DFT results

BaSrGe4As4 (#10) by PET-OMAD-S (machine-learned potential) (remark: doubtful: it includes the strain energy of another functional's geometry) => energy of formation -0.43 eV per atom
Hf3ScTi4P4 (#107) by GAM => energy of formation -0.90 eV per atom
NbPdGeSi (#31) by r2SCAN+D3(BJ)-ATM => energy of formation -0.28 eV per atom
Mg2LaPt2 (I4/mmm) by DFT (PBEsol) => energy of formation -0.84 eV per atom
InAl3N3Sb (#6) by hybrid DFT (HSE06) (remark: doubtful: it includes the strain energy of another functional's geometry) => energy of formation -0.53 eV per atom
Hf2TiTaN (#123) by MS-PBEl => energy of formation -0.68 eV per atom
HfSe (F-43m) by RPA@r2SCAN => energy of formation -0.35 eV per atom
AgSnSb (F-43m) by hybrid DFT (HSE06) => energy of formation 0.08 eV per atom
CaAl2SeTe3 (P1) by hybrid DFT (HSE06) => energy of formation -1.00 eV per atom
In4AlSb5 (#44) by r2SCAN+D3(BJ) => energy of formation -0.21 eV per atom
ZrGeO4 (#65) by hybrid DFT (HSE06) => energy of formation -2.58 eV per atom
ZrPd2Ga (#225) by DFT-LDA => energy of formation -0.77 eV per atom
Ta3NbC2Se4 (#8) by r2SCAN+D3(BJ)+SOC (remark: doubtful: it includes the strain energy of another functional's geometry) => energy of formation -0.93 eV per atom
SrLaCdIn (#216) by DFT (PBEsol) => energy of formation -0.40 eV per atom
CaHfN2 (#141) by DFT (PBEsol) => energy of formation -1.60 eV per atom
TiRuW2N4 (Pmm2) by optPBE-vdW (remark: doubtful: it includes the strain energy of another functional's geometry) => energy of formation -0.47 eV per atom